DFT results

Compound & Symmetry & Functional & MAE per unit volume [MJ/m³] & Magnetic anisotropy energy (MAE) [meV per magnetic atom] & Anisotropy field Ba [T] & κ (magnetic hardness) & Theoretical (BH)_max [kJ/m³] \\
\hline
CoNi₂Ir intermetallic & P2/m & r2SCAN + spin-orbit coupling & 2.45 & 0.24 & 6.4 & 1.83 & 182 \\